Simulation summary

NaPb₂Mn₂V₃O₁₂ (I4₁/acd, #142)
functional: r2SCAN+U
shear modulus of elasticity: 39 GPa
elastic modulus (E): 104 GPa